Computed values

| formula | symmetry | case | functional | average distance from each atom to its closest neighbor [Å] | geometric slab thickness excluding atomic radii [Å] | smallest interatomic separation [Å] |
|---|---|---|---|---|---|---|
| ordered PbS0.5Se0.5(11-20) | R-3m | 8.5 Å film | PBEsol | 2.761 | 6.294 | 2.726 |
| B2 AlNi(110) | - | 8.1 Å film | PBEsol | 2.429 | 6.221 | 2.385 |
| WTiTe8(100) | P422 | 12.9 Å film | PBEsol | 2.829 | 10.69 | 2.809 |
| PdPtGeSi(100) | Pmn2_1 | 3.6 Å film | r2SCAN | 2.417 | 2.865 | 2.375 |
| ordered In0.4Al0.6Sb(11-20) | R3m | 4.5 Å film | PBEsol | 2.658 | 3.056 | 2.617 |
| TaW3 | Cmmm | (010) surface, 9.0 Å film | PBEsol | 2.704 | 6.880 | 2.674 |
| ordered CdSe0.5S0.5(100) | Pmn2_1 | 4.3 Å film | r2SCAN | 2.500 | 2.722 | 2.465 |
| galena (PbS) | - | (001) face, 18.0 Å film | PBE | 2.785 | 14.95 | 2.757 |